Simulation summary

Calculations on an O atom (neighbours Ga at 1.83 Å (which has 5 O), Ga at 1.89 Å (5 O), In at 2.24 Å (6 O)) in amorphous phase of In-Ga-Zn-O with 1:2:1 cation stoichiometry (undefected host, quenched structure no. 8, broadening width 1 eV, energies corrected to reproduce the experimental peak in ZnO) with r2SCAN with a full core hole (remark: not checked against measurements; a learned potential made the glass) yield a peak cross-section of the O K-edge absorption (1st of 2 peaks) of 0.96 Mb and a peak cross-section of the O K-edge absorption (2nd of 2 peaks) of 1.08 Mb.

Calculations on an O atom (neighbours Ga at 1.95 Å (which has 4 O), In at 2.15 Å (5 O), In at 2.16 Å (5 O), In at 2.62 Å (6 O)) in amorphous InGaZnO₄ with a low mass density of 4.75 g cm⁻³ (undefected host, quenched structure no. 5, broadening width 1 eV, energies corrected to reproduce the experimental peak in ZnO) with r2SCAN with a full core hole (remark: not checked against measurements; a learned potential made the glass) yield a peak cross-section of the O K-edge absorption (1st of 2 peaks) of 1.35 Mb and a peak cross-section of the O K-edge absorption (2nd of 2 peaks) of 0.58 Mb.

Calculations on an O atom (neighbours Ga at 1.85 Å (which has 4 O), Zn at 1.93 Å (4 O), Zn at 2.03 Å (4 O)) in amorphous phase of In-Ga-Zn-O with 1:3:6 cation stoichiometry (undefected host, quenched structure no. 8, broadening width 1 eV, energies corrected to reproduce the experimental peak in ZnO) with LAK with a full core hole on r2SCAN geometries (remark: not checked against measurements; a learned potential made the glass) yield a peak cross-section of the O K-edge absorption (1st of 3 peaks) of 1.02 Mb, a peak cross-section of the O K-edge absorption (2nd of 3 peaks) of 0.81 Mb and a peak cross-section of the O K-edge absorption (3rd of 3 peaks) of 0.45 Mb.

With r2SCAN with a full core hole, we obtain for an O atom (of a hydroxyl; neighbours In at 2.09 Å (which has 5 O), In at 2.14 Å (6 O), In at 2.55 Å (6 O); H at 0.992 Å; 0.99 Å from the defect) at interstitial H (charge +1; as a hydroxyl; nearest metals In at 2.5 Å, In at 2.5 Å, In at 2.8 Å, In at 3.0 Å and In at 3.1 Å) in amorphous In-Ga oxide (In:Ga = 2:1) (1 eV broadening, energy scale calibrated to ZnO's measured peak) (remark: not checked against measurements; a learned potential made the glass) a peak cross-section of the O K-edge absorption (1st of 3 peaks) of 0.75 Mb, a peak cross-section of the O K-edge absorption (2nd of 3 peaks) of 1.36 Mb and a peak cross-section of the O K-edge absorption (3rd of 3 peaks) of 1.11 Mb.

With LAK with a full core hole on r2SCAN geometries, we obtain for an O atom (neighbours Zn at 1.91 Å (which has 4 O), Zn at 1.97 Å (3 O), In at 2.04 Å (4 O); 2.39 Å from the defect) at an O vacancy (charge 0; the missing O was bonded to 2 In and 2 Zn; nearest metals Zn at 1.6 Å, Zn at 1.8 Å, In at 1.8 Å, In at 2.5 Å and Zn at 3.7 Å) in amorphous phase of In-Ga-Zn-O with 3:1:1 cation stoichiometry (smeared by 1 eV, energy axis anchored to the peak position measured for ZnO) (remark: not checked against measurements; a learned potential made the glass) a peak cross-section of the O K-edge absorption (1st of 3 peaks) of 0.53 Mb, a peak cross-section of the O K-edge absorption (2nd of 3 peaks) of 0.64 Mb and a peak cross-section of the O K-edge absorption (3rd of 3 peaks) of 0.86 Mb.

With r2SCAN with a full core hole, we obtain for an O atom (neighbours Ga at 1.80 Å (which has 4 O), Ga at 1.90 Å (6 O), Zn at 1.99 Å (4 O)) in amorphous Ga-Zn oxide (Ga:Zn = 2:1) (defect-free, quenched sample 2, 1 eV broadening, energy scale calibrated to ZnO's measured peak) (remark: not checked against measurements; a learned potential made the glass) a peak cross-section of the O K-edge absorption (1st of 2 peaks) of 1.27 Mb and a peak cross-section of the O K-edge absorption (2nd of 2 peaks) of 0.80 Mb.

With r2SCAN with half a core hole, we obtain for an O atom (neighbours Zn at 1.88 Å (which has 3 O), Zn at 1.99 Å (4 O), In at 2.25 Å (6 O), In at 2.53 Å (5 O); 2.4 Å from the defect) at an O vacancy (charge +2; the missing O was bonded to 1 Ga and 3 Zn; nearest metals Zn at 2.1 Å, Zn at 2.3 Å, Ga at 2.9 Å, Zn at 2.9 Å and Zn at 3.4 Å) in amorphous phase of In-Ga-Zn-O with 1:1:2 cation stoichiometry (smeared by 1 eV, energy axis anchored to the peak position measured for ZnO) (remark: not checked against measurements; a learned potential made the glass) a peak cross-section of the O K-edge absorption (1st of 3 peaks) of 1.30 Mb, a peak cross-section of the O K-edge absorption (2nd of 3 peaks) of 1.06 Mb and a peak cross-section of the O K-edge absorption (3rd of 3 peaks) of 0.49 Mb.

With r2SCAN with half a core hole, we obtain for an O atom (neighbours In at 2.03 Å (which has 5 O), In at 2.05 Å (5 O), In at 2.24 Å (6 O)) in amorphous phase of In-Ga-Zn-O with 5:1:6 cation stoichiometry (undefected host, quenched structure no. 6, broadening width 1 eV, energies corrected to reproduce the experimental peak in ZnO) (remark: not checked against measurements; a learned potential made the glass) a peak cross-section of the O K-edge absorption (1st of 4 peaks) of 0.95 Mb, a peak cross-section of the O K-edge absorption (2nd of 4 peaks) of 0.88 Mb, a peak cross-section of the O K-edge absorption (3rd of 4 peaks) of 1.02 Mb and a peak cross-section of the O K-edge absorption (4th of 4 peaks) of 0.44 Mb.

Calculations on an O atom (neighbours Zn at 1.92 Å (which has 4 O), In at 2.03 Å (5 O), In at 2.07 Å (6 O)) in amorphous phase of In-Ga-Zn-O with 5:1:3 cation stoichiometry (defect-free, quenched sample 6, rearranged to a lower-energy structure, broadened by 1 eV, energy axis aligned to the experimental ZnO peak) with LAK with a full core hole on r2SCAN geometries (remark: not checked against measurements; a learned potential made the glass) yield a peak cross-section of the O K-edge absorption (1st of 4 peaks) of 0.87 Mb, a peak cross-section of the O K-edge absorption (2nd of 4 peaks) of 0.66 Mb, a peak cross-section of the O K-edge absorption (3rd of 4 peaks) of 0.52 Mb and a peak cross-section of the O K-edge absorption (4th of 4 peaks) of 0.43 Mb.

With r2SCAN with a full core hole, we obtain for an O atom (of a hydroxyl; neighbours Zn at 2.06 Å (which has 4 O), Zn at 2.15 Å (4 O), In at 2.25 Å (6 O); H at 0.973 Å; 0.97 Å from the defect) at interstitial H (charge +1; as a hydroxyl; nearest metals Zn at 2.4 Å, Zn at 2.5 Å, In at 2.6 Å, Ga at 2.6 Å and Ga at 2.8 Å) in amorphous In-Ga-Zn oxide (In:Ga:Zn = 4:1:1) (1 eV broadening, energy scale calibrated to ZnO's measured peak) (remark: not checked against measurements; a learned potential made the glass) a peak cross-section of the O K-edge absorption (1st of 2 peaks) of 1.60 Mb and a peak cross-section of the O K-edge absorption (2nd of 2 peaks) of 1.10 Mb.

With LAK with a full core hole on r2SCAN geometries, we obtain for an O atom (neighbours In at 2.06 Å (which has 5 O), In at 2.08 Å (4 O), In at 2.09 Å (5 O)) in amorphous InZnO_x (In/Zn = 1/2) (undefected host, quenched structure no. 2, broadening width 1 eV, energies corrected to reproduce the experimental peak in ZnO) (remark: not checked against measurements; a learned potential made the glass) a peak cross-section of the O K-edge absorption (1st of 3 peaks) of 1.01 Mb, a peak cross-section of the O K-edge absorption (2nd of 3 peaks) of 0.82 Mb and a peak cross-section of the O K-edge absorption (3rd of 3 peaks) of 0.35 Mb.

Calculations on an O atom (of a hydroxyl; neighbours Ga at 1.85 Å (which has 4 O), In at 2.35 Å (6 O), In at 2.49 Å (6 O); H at 1.013 Å; 1.01 Å from the defect) at interstitial H (charge +1; as a hydroxyl; nearest metals Ga at 2.4 Å, In at 2.8 Å, Ga at 2.8 Å, In at 3.0 Å and Ga at 3.1 Å) in amorphous InGaO_x (In/Ga = 1/2) (smeared by 1 eV, energy axis anchored to the peak position measured for ZnO) with LAK with a full core hole on r2SCAN geometries (remark: not checked against measurements; a learned potential made the glass) yield a peak cross-section of the O K-edge absorption (1st of 5 peaks) of 0.87 Mb, a peak cross-section of the O K-edge absorption (2nd of 5 peaks) of 0.93 Mb, a peak cross-section of the O K-edge absorption (3rd of 5 peaks) of 1.23 Mb, a peak cross-section of the O K-edge absorption (4th of 5 peaks) of 0.49 Mb and a peak cross-section of the O K-edge absorption (5th of 5 peaks) of 0.38 Mb.

With r2SCAN with half a core hole, we obtain for an O atom (neighbours Ga at 1.92 Å (which has 5 O), In at 2.11 Å (5 O), In at 2.23 Å (6 O), In at 2.40 Å (4 O); 2.73 Å from the defect) at an O vacancy (charge 0; the missing O was bonded to 2 In and 1 Ga; nearest metals Ga at 1.6 Å, In at 2.0 Å, In at 2.3 Å, In at 3.6 Å and In at 3.7 Å) in amorphous In-Ga oxide (In:Ga = 1:1) (1 eV broadening, energy scale calibrated to ZnO's measured peak) (remark: not checked against measurements; a learned potential made the glass) a peak cross-section of the O K-edge absorption (1st of 3 peaks) of 0.91 Mb, a peak cross-section of the O K-edge absorption (2nd of 3 peaks) of 1.21 Mb and a peak cross-section of the O K-edge absorption (3rd of 3 peaks) of 0.85 Mb.

Calculations on an O atom (neighbours Ga at 1.84 Å (which has 4 O), Ga at 1.86 Å (4 O), Zn at 2.01 Å (5 O)) in amorphous phase of In-Ga-Zn-O with 2:3:1 cation stoichiometry (undefected host, quenched structure no. 3, broadening width 1 eV, energies corrected to reproduce the experimental peak in ZnO) with r2SCAN with half a core hole (remark: not checked against measurements; a learned potential made the glass) yield a peak cross-section of the O K-edge absorption (1st of 2 peaks) of 0.74 Mb and a peak cross-section of the O K-edge absorption (2nd of 2 peaks) of 1.26 Mb.

Calculations on an O atom (neighbours Ga at 1.80 Å (which has 4 O), Ga at 2.03 Å (3 O), In at 2.11 Å (5 O); 3.17 Å from the defect) at an O vacancy (charge 0; the missing O was bonded to 1 In and 3 Ga; nearest metals Ga at 1.5 Å, Ga at 2.0 Å, Ga at 2.4 Å, In at 2.5 Å and Ga at 3.2 Å) in amorphous phase of In-Ga-Zn-O with 1:4:1 cation stoichiometry (smeared by 1 eV, energy axis anchored to the peak position measured for ZnO) with r2SCAN with half a core hole (remark: not checked against measurements; a learned potential made the glass) yield a peak cross-section of the O K-edge absorption (1st of 3 peaks) of 0.76 Mb, a peak cross-section of the O K-edge absorption (2nd of 3 peaks) of 1.13 Mb and a peak cross-section of the O K-edge absorption (3rd of 3 peaks) of 0.46 Mb.

With r2SCAN with half a core hole, we obtain for an O atom (neighbours Zn at 1.91 Å (which has 4 O), In at 2.04 Å (5 O), In at 2.11 Å (5 O)) in amorphous phase of In-Ga-Zn-O with 3:1:2 cation stoichiometry (undefected host, quenched structure no. 5, broadening width 1 eV, energies corrected to reproduce the experimental peak in ZnO) (remark: not checked against measurements; a learned potential made the glass) a peak cross-section of the O K-edge absorption (1st of 3 peaks) of 0.92 Mb, a peak cross-section of the O K-edge absorption (2nd of 3 peaks) of 0.97 Mb and a peak cross-section of the O K-edge absorption (3rd of 3 peaks) of 0.70 Mb.